Computed values

When Si_Ta substitutional defect in amorphous Ta₃₉Al₁₄N₄₇ (average over sites) is calculated with PBEsol on r²SCAN geometries (remark: not checked against measurements; a learned potential made the glass; some hops don't start from their lowest state; sites were chosen for an easy hop of the host's atom), the hopping barrier to a neighbouring vacant Ta site is 0.64 eV.

We ran BEEF-vdW on rev-vdW-DF2 geometries on an ordered monolayer of the phosphonic acid C11H25O3P (R-PO(OH)2 → RPO3H* + ½ H2, R = undecyl) on bare (110) surface of NiAl (molecules packed at 3.46 per nm², 2 to a cell) (remark: this kind of calculation missed its lab check; such changes were mostly too negative) and found that its WF shift vs. uncoated substrate is -1.62 eV.

We ran rev-vdW-DF2 on interstitial Cl just below the surface of Mo/Si-terminated tetragonal MoSi₂(110) (1.9 chlorine atoms per nm², in the most stable of the sites lying 2.15 to 4.3 Å under the surface) (remark: metastable, as a structure with a displaced host atom lies over 1 eV lower) and found that its height of the chlorine atom over the uppermost atoms of the pristine surface is -3.38 Å, its closest chlorine–molybdenum contact distance is 2.20 Å, its closest chlorine–silicon contact distance is 2.21 Å and its Cl Bader charge is -1.05 e.

We ran LAK on r²SCAN geometries on InSb (space group F-43m) doped with 9.0×10²⁰ cm⁻³ Cd occupying 6.25% of the In sublattice (ordered neutral dopants, r2SCAN+rVV10 lattice parameters of the pristine host, spin-orbit coupling neglected) (remark: the same calculation in HSE06 missed its lab check) and found that its blue shift of the absorption edge is 0.592 eV, its m*h,opt is 0.406 m_0 and its bare plasma frequency ωp is 1.75 eV.

When silicon-doped cubic BN (space group F-43m), 3.12% N-site substitution, 2.7×10²¹ cm⁻³ (non-SOC calculation, ordered array of charge-neutral dopants, undoped r2SCAN cell parameters, dopant point group 3m) is calculated with TASK on r²SCAN geometries (remark: not checked against measurements; another form is close in energy, and other methods may prefer it; other states lie between the host-like edges), the theoretical E_LUMO − E_HOMO of the doped cell over the sampled k-points is 0.436 eV.

We ran r²SCAN+rVV10 on the reaction C(CH3)3* → H* + CH2C(CH3)2(g) (β-hydride elimination; the group's β H atom goes to the Al atom that bore the alkyl) at two bonded surface atoms (Al-C(CH3)3 and bare As) on AlAs (110) surface, otherwise clean (periodic surface cell, 1.36 nm²) (remark: not checked against measurements) and found that its overall reaction energy, products separated is 1.15 eV, its surface reaction energy excluding product desorption is 0.82 eV and its product desorption energy is 0.32 eV.

We ran DFT-LDA on a WSSe homobilayer with atomic sequence S-W-Se-Se-W-S from the bottom, on the sliding pathway from AbA BcB to AbA CaC (P⊥ = 4 GPa, sites bottom → top, anions uppercase) (remark: not checked against measurements) and found that its γDW (shear, Frenkel-Kontorova) is 1.649 eV/nm, its tensile domain-wall energy per unit length in the FK model is 2.588 eV/nm and its Frenkel–Kontorova width of a tensile-type domain wall is 3.98 nm.

When a shorted capacitor of polar (Pca21) Hf0.5Zr0.5O2 (001) on Ti-ended TiN(111) and under Ta-ended TaN(111) (8 cation planes thick, ordered alloy, rock-salt TiN and rock-salt TaN strained to fit the film, abrupt single-domain model, polarization counted from cubic fluorite, at the bottom electrode) is calculated with PBEsol on r²SCAN+rVV10 geometries (remark: the same calculation in r2SCAN+rVV10 missed its lab check; an electrode reconstructed; includes any change in the interface's bonding), the ΔφBn on switching P from pointing toward the electrode to pointing away from it is 0.57 eV.

We ran LAK on r²SCAN geometries on an In atom (bonded to 6 O at 2.09 to 2.37 Å) in amorphous indium gallium oxide with an atomic In:Ga ratio of 1:2 (defect-free, melt-quenched sample 4) (remark: such values missed their lab check, which had only other elements; a learned potential made the glass) and found that its QCC C_Q for In-115 is -298 MHz.

We ran r²SCAN ΔSCF on r²SCAN+rVV10 geometries on a surface Al atom (bonded to 5 O; 2.4 Å below the adsorbate-free surface's top heavy atom; one of 2 alike) beside intact adsorbed pyridine on bare a-Al₂O₃ surface (areal coverage of 0.90 per square nanometer) (remark: one small patch, and a learned potential made the glass; its calibration, in a metal, may not carry over; a bond of the surface opens) and found that its Al 2p3/2 core ionization energy (relative to the vacuum level of the surface with no adsorbate, calibrated using one experimental peak) is 80.14 eV.

When Be_B in h-BN (P6₃/mmc, #194) (at the measured lattice, charge 0, spin 1/2, about C2v symmetry, nucleus: N with 3 B at 1.44 to 1.45 Å, 4.24 Å from the atom with the most spin) is calculated with r²SCAN on HSE06 geometries, the ¹⁴N nuclear quadrupole coupling constant is 0.41 MHz and the net spin within the atom's Voronoi cell is 0.052 electrons.

We ran rev-vdW-DF2//r²SCAN+rVV10 on the reaction Pb* + F* + HCl(g) → PbCl* + HF(g) at a top Pb atom (originally bonded to 7 F) on β-PbF2(111) (1.35 nm² cell) (remark: not checked against measurements; may include a rearrangement of the surface) and found that its ΔE_rxn for the ligand-uptake step is 0.10 eV.